We ran r2SCAN+D3(BJ) on the Al_{Sn} defect (site 2 of 2) in trigonal Zr2Sn2S7Se in #156 (1 in every 6 substituted) and found that its a-axis length is 3.673 Å, its lattice parameter c is 23.24 Å, its average of the 6 shortest interatomic distances from the doping site is 2.450 Å and its relative change in volume per atom is -2.921 %.
When the C11b Cr2Al(110) surface (d_slab = 6.2 Å) is calculated with DFT (PBEsol) (remark: doubtful), the average nearest-neighbor distance ⟨dNN⟩ is 2.369 Å, the extent of the slab's atomic coordinates along the surface normal is 4.517 Å and the shortest interatomic distance is 2.254 Å.
When the monoclinic InGa2Al2As5(010) surface in #8 (d_slab = 8.2 Å) is calculated with HSE06@PBE, the calculated energy band gap is 1.78 eV.
When cubic MgZn3O4 in #221 is calculated with DFT (PBEsol), the mass density is 6.108 g/cc, the average nearest-neighbor distance ⟨dNN⟩ is 2.130 Å, the a-axis length is 4.260 Å, the mean nearest-neighbour (NN) distance of zinc for a coordination number of 6 is 2.130 Å and the mean nearest-neighbour (NN) distance of magnesium for a coordination number of 6 is 2.130 Å.
We ran DFT (PBEsol) on rhombohedral Hf3Si3N8 in #146 and found that its a-axis length is 9.133 Å and its lattice parameter c is 6.668 Å.
When the cubic MgLaHg2(110) surface in #225 (d_slab = 5.3 Å) is calculated with DFT (PBE), the average DOS within approximately ±0.2 eV of the Fermi level is 0.761 states/eV per atom.
When an atomically thin sheet of monoclinic InScTe3 in #8 (3 ML) is calculated with PBE+D3(BJ), the calculated energy band gap is 0.00 eV.
We ran PET-OMat-S (machine-learned potential) on rhombohedral Li3AgPCl in #160 and found that its V/N is 20.5 Å³/atom.
When orthorhombic Co2PdNi in #47 is calculated with EAM (force field), the shear modulus (VRH average) is 53.72 GPa, the E_VRH is 145.5 GPa, the Poisson's ratio from the Hill-averaged bulk and shear moduli is 0.354, the aggregate compressional wave velocity VP is 4.969 km s⁻¹, the transverse sound velocity vt of the polycrystalline aggregate is 2.361 km s⁻¹ and the Debye temperature ΘD from the average sound velocity is 343.6 K.
When a neutral Cu interstitial in rhombohedral LaOF in R-3m (24-atom cell) is calculated with HSE06 hybrid DFT, the calculated maximum gap around the Fermi energy is 2.968 eV, the calculated energy gap between occupied and unoccupied states is 1.209 eV, the cell spin magnetic moment is 1 μ_B and the largest local spin magnetic moment μ_spin is 0.289 μ_B.
When the monoclinic TiGe2O6(001) surface in #5 (d_slab = 11.6 Å) is calculated with DFT-LDA (remark: doubtful: the cells may differ in a second way, such as a distortion that only some of them made, so their differences needn't come from the stated change), the electron affinity χ is 5.34 eV.
When orthorhombic CoNiSi2 in #26 is calculated with DFT (PBE) (remark: doubtful: it includes the strain energy of another functional's geometry), the ΔHf is -0.48 eV atom⁻¹.
When the Al_{Si} defect (site 2 of 4) in monoclinic Ti3PtSi4 in #6 (Al doping level: 25%) is calculated with r2SCAN meta-GGA, the average DOS within approximately ±0.4 eV of the Fermi level is 0.526 states/eV per atom.
When the V_{Si}^{×} defect (site 8 of 8) in triclinic Si2GeN4 in #1 (28-atom supercell) is calculated with r2SCAN+rVV10, the cell spin magnetic moment is 4 μ_B and the largest local spin magnetic moment μ_spin is 0.649 μ_B.
We ran DFT (PBEsol) on the cubic TlAs(110) surface in #216 (d_slab = 13.5 Å) and found that its ionization energy is 4.58 eV.
When the (110) surface of CoCuAl2 in P4/mmm (6.0 Å film) is calculated with PW91 (remark: doubtful: it includes the strain energy of another functional's geometry), the surface energy is 1.55 J m⁻².
We ran PET-MAD-S 1.6 (machine-learned potential) on rhombohedral MgAl in #166 and found that its V/N is 18.8 Å³/atom.
When the Ag_{Cd} defect in hcp Cd in #194 (1 in every 36 substituted) is calculated with DFT (PBE) (remark: doubtful: the k-mesh, or the interpolation on it, may be too coarse), the a-axis length is 3.005 Å, the lattice parameter c is 5.834 Å, the average of the 12 shortest interatomic distances from the doping site is 3.133 Å and the relative change in volume per atom is -1.070 %.
We ran DFT (PBE) on the orthorhombic NiCu2(010) surface in #71 (d_slab = 9.0 Å) and found that its surface energy is 1.74 J m⁻².
We ran DFT (PBEsol) on monoclinic In4GaAs2Sb3 in #8 and found that its shear modulus (VRH average) is 23.82 GPa, its E_VRH is 61.38 GPa, its Poisson's ratio from the Hill-averaged bulk and shear moduli is 0.289, its empirically estimated Vickers hardness is 3.596 GPa, its aggregate compressional wave velocity VP is 3.765 km s⁻¹ and its transverse sound velocity vt of the polycrystalline aggregate is 2.052 km s⁻¹.
When an atomically thin sheet of orthorhombic Sb2S3 in #62 (1 ML) is calculated with PBE+D3, the electron affinity χ is 4.53 eV.
When a sheet of WS2 is calculated with HSEsol, the electron affinity χ is 3.61 eV.
When the V_{Ta}^{×} defect (site 2 of 2) in rhombohedral LiAgTa2O6 in #146 (40-atom supercell) is calculated with DFT (PBEsol), the calculated maximum gap around the Fermi energy is 1.866 eV and the calculated energy gap between occupied and unoccupied states is 0.000 eV.
When Al2PO5 in P-1 is calculated with HSE06@PBE, the calculated energy band gap is 4.79 eV.